First-principles data

CsCu2Se2 (I4/mmm) was studied in r2SCAN meta-GGA, where its resistivity–mean free path product along the worst axis equals 141 ×10⁻¹⁶ Ω m².

Pt5ZnBi (P4/mmm) was studied in r2SCAN meta-GGA, where its resistivity–mean free path product along the worst axis equals 19.5 ×10⁻¹⁶ Ω m².

Within r2SCAN meta-GGA, FePt5Rh6 (No. 71) is found to have a resistivity–mean free path product along the worst axis of 11.9 ×10⁻¹⁶ Ω m².

HfTa2Ru (Immm) was studied in r2SCAN meta-GGA, where its resistivity–mean free path product along the worst axis equals 22.0 ×10⁻¹⁶ Ω m².

Al8Cu4Y (No. 139) was studied in r2SCAN meta-GGA, where its resistivity–mean free path product along the worst axis equals 18.1 ×10⁻¹⁶ Ω m².

Within r2SCAN+U, FeO4Pt (No. 65) is found to have a resistivity–mean free path product along the worst axis of 47.5 ×10⁻¹⁶ Ω m².

AuBiCSc4 (No. 63) was studied in r2SCAN meta-GGA, where its resistivity–mean free path product along the worst axis equals 45.4 ×10⁻¹⁶ Ω m².

MoMnGaC (P63mc) was studied in r2SCAN meta-GGA, where its resistivity–mean free path product along the worst axis equals 28.5 ×10⁻¹⁶ Ω m² and its degree of transport spin polarisation equals -58 %.

Au4Hf (No. 62) was studied in r2SCAN meta-GGA, where its resistivity–mean free path product along the worst axis equals 36.7 ×10⁻¹⁶ Ω m².

BiGe2La6Te3 (No. 12) was studied in r2SCAN+rVV10, where its resistivity–mean free path product along the worst axis equals 60.4 ×10⁻¹⁶ Ω m².

Within r2SCAN+rVV10, Se7Y5 (No. 12) is found to have a resistivity–mean free path product along the worst axis of 295 ×10⁻¹⁶ Ω m².

Ca2CdPt2 (No. 71) was studied in r2SCAN meta-GGA, where its resistivity–mean free path product along the worst axis equals 21.6 ×10⁻¹⁶ Ω m².

Within r2SCAN meta-GGA, RhPdSn (P63/mmc) is found to have a resistivity–mean free path product along the worst axis of 24.9 ×10⁻¹⁶ Ω m².

Within r2SCAN meta-GGA, ordered Ba0.5Ca1.5Ag (No. 12) is found to have a resistivity–mean free path product along the worst axis of 34.2 ×10⁻¹⁶ Ω m².

MnTe4V2 (No. 12) was studied in r2SCAN meta-GGA, where its resistivity–mean free path product along the worst axis equals 261 ×10⁻¹⁶ Ω m² and its degree of transport spin polarisation equals 100 %.

Within r2SCAN meta-GGA, AuCuTi2 (No. 99) is found to have a resistivity–mean free path product along the worst axis of 24.1 ×10⁻¹⁶ Ω m².

C3Cu3Mn4Sc2 (No. 15) was studied in r2SCAN meta-GGA, where its resistivity–mean free path product along the worst axis equals 64.2 ×10⁻¹⁶ Ω m².

C3Hf2Nb2 (No. 12) was studied in r2SCAN meta-GGA, where its resistivity–mean free path product along the worst axis equals 25.3 ×10⁻¹⁶ Ω m².

IrZnSn (P4/nmm) was studied in r2SCAN meta-GGA, where its resistivity–mean free path product along the worst axis equals 16.3 ×10⁻¹⁶ Ω m².

Within r2SCAN meta-GGA, Ti4Nb2C3P3 (C2/c) is found to have a resistivity–mean free path product along the worst axis of 37.7 ×10⁻¹⁶ Ω m².

Ag2La8Pd (No. 12) was studied in r2SCAN meta-GGA, where its resistivity–mean free path product along the worst axis equals 33.0 ×10⁻¹⁶ Ω m².

Within r2SCAN meta-GGA, Ir3Mg2PdSi4 (No. 115) is found to have a resistivity–mean free path product along the worst axis of 32.5 ×10⁻¹⁶ Ω m².

CoPt (No. 12) was studied in r2SCAN meta-GGA, where its resistivity–mean free path product along the worst axis equals 10.8 ×10⁻¹⁶ Ω m² and its degree of transport spin polarisation equals 50 %.

ScPd5 (Cmmm) was studied in r2SCAN meta-GGA, where its resistivity–mean free path product along the worst axis equals 13.5 ×10⁻¹⁶ Ω m².